Q: What does r2SCAN give for VPdSi (space group Pnma, orthorhombic)?
A: The Néel point is 534 K.

Q: What does r2SCAN give for Mo2CrSi (space group P4_2/mmc, tetragonal) (remark: The state that began with all its spins parallel has lost its moments, and lies 177 meV per spin above this order in r2SCAN, which is far less than parallel spins do in the model. So its spins don't follow the model, and none of these values can be relied on)?
A: The Néel point is 546 K.

Task: estimate the r2SCAN result for Na3Mn2InS6 (space group P-1, triclinic).
Answer: Néel point 40 K, mean-field estimate of the ordering temperature 106 K, magnon band width 13 meV, maximum magnon propagation speed 5.8 km/s and slowest magnon speed 1.1 km/s

Q: What does r2SCAN+U give for Na2CoF4 (space group Pbam, orthorhombic)?
A: The Néel point is 2.2 K and the maximum magnon propagation speed is 0.16 km/s.

Task: estimate the r2SCAN result for Li2Cu2IrO6 (space group C2/m, monoclinic).
Answer: Néel point 244 K and Curie–Weiss temperature -43 K

Task: estimate the r2SCAN result for Ca2MnO4 (space group I4_1/acd, tetragonal).
Answer: Néel point 74 K, mean-field estimate of the ordering temperature 171 K, Curie–Weiss temperature -204 K, magnon band width 32 meV, maximum magnon propagation speed 13 km/s and slowest magnon speed 0.69 km/s
In the lab, it shows a Néel temperature of 114 K.

Task: estimate the r2SCAN result for Cu3(TeO3)2F2 (space group C2/m, monoclinic).
Answer: Néel point 55 K, mean-field estimate of the ordering temperature 186 K, Curie–Weiss temperature -175 K, magnon band width 178 meV, maximum magnon propagation speed 20 km/s and slowest magnon speed 3.7 km/s

Task: estimate the r2SCAN result for AlVO3 (space group P-1, triclinic).
Answer: Néel point 84 K, mean-field estimate of the ordering temperature 185 K, Curie–Weiss temperature -98 K, magnon band width 66 meV, maximum magnon propagation speed 17 km/s and slowest magnon speed 2.3 km/s

Task: estimate the r2SCAN result for Sc5Rh (space group C2/m, monoclinic).
Answer: Néel point 116 K, mean-field estimate of the ordering temperature 231 K and Curie–Weiss temperature 145 K

Task: estimate the r2SCAN result for La2CoRu (space group P2_1/m, monoclinic).
Answer: Néel point 244 K, mean-field estimate of the ordering temperature 350 K, Curie–Weiss temperature 249 K, magnon band width 217 meV, maximum magnon propagation speed 41 km/s and slowest magnon speed 9.6 km/s

Task: estimate the r2SCAN result for Ta2Nb5Fe (space group Pbam, orthorhombic).
Answer: Néel point 214 K, maximum magnon propagation speed 17 km/s and slowest magnon speed 2.8 km/s

Task: estimate the r2SCAN result for YCr2Si2C (space group P4/mmm).
Answer: Néel point 357 K, mean-field estimate of the ordering temperature 451 K, Curie–Weiss temperature 293 K, magnon band width 280 meV, maximum magnon propagation speed 34 km/s and slowest magnon speed 23 km/s